First-principles data

Within r2SCAN+SOC, neutral $\mathrm{Mg_{Ir}}$ in MgIr$_{2}$In [P4/mmm] (supercell of 32 atoms) is found to have a N(E) within ~0.4 eV of E$_{F}$ of 0.297 states/eV per atom.
Within LDA, the (11$\bar{2}$0) facet of CuGeAsS [R3m] (film 3.8 angstroms in thickness) (remark: doubtful: it includes the strain energy of another functional's geometry) is found to have a surface energy γ of 0.7 J/m^2.
A (110) film of MgY$_{2}$Au (about 8 Å thick, with copper in place of the outermost gold) was studied in v2-sregTM (remark: doubtful), where its N(E) within ~0.2 eV of E$_{F}$ equals 1.043 states/eV per atom.
Neutral $\mathrm{Va_{O}}$ (2-fold site) in Sr$_{3}$Cr$_{2}$O$_{8}$ [R$\bar{3}$m] (26 atoms per supercell, pure elements as reference) was studied in r2SCAN+rVV10 (remark: doubtful: it includes the strain energy of another functional's geometry), where its ΔE$_{f}$ equals 4.5 eV.
Within LDA, neutral $\mathrm{B_{i}}$ in Ba$_{7}$Bi$_{3}$O$_{2}$ [I4/mmm] (supercell of 24 atoms) (remark: doubtful: the average over energy may be far from the value at the Fermi level itself, and can even change the other way) is found to have a N(E) within ~0.4 eV of E$_{F}$ of 0.308 states/eV per atom.
Within r2SCAN, Zr$_{7}$TaCo$_{2}$Ni$_{2}$ [Cmm2] is found to have a ρ of 8.196 g/cc, a mean NN distance of 2.668 Å, a lattice parameter along the a axis of 5.295 Å, a cell length b of 8.894 Å, a c lattice constant of 9.076 Å and an average distance between Ta and its 15 nearest neighbours of 3.090 Å.
Within r2SCAN, La$_{2}$PdGe$_{2}$ [C2/m] is found to have an E$_{form}$ of -1.0 eV per atom.
Within PBEsol, neutral $\mathrm{Sn_{Ge}}$ (next to 1 Si and 3 Sn) in SnSi$_{2}$Ge$_{3}$ [P2$_{1}$] (supercell of 24 atoms) is found to have a N(E) within ~0.4 eV of E$_{F}$ of 0.142 states/eV per atom.
Within LDA, the (11-20) surface of Hf3ZrCN2 [R3m] (8.0 Å film) is found to have a N(E) within ~0.2 eV of E$_{F}$ of 0.571 states/eV per atom.
The (0 1 0) facet of Zn$_{2}$SnAs$_{3}$ [Cc] (film 18.3 angstroms in thickness) was studied in LDA, where its N(E) within ~0.2 eV of E$_{F}$ equals 0.443 states/eV per atom.
Neutral $\mathrm{As_{Se}}$ in a sheet of AsSeCl (supercell of 36 atoms) was studied in HSEsol (remark: doubtful), where its IP equals 6.0 eV.
Within HSE06, Sb substituting for Ge in SrMg2Zn2Ge2 [R-3m] (1 in 8) is found to have a N(E) within ~0.4 eV of E$_{F}$ of 0.214 states/eV per atom.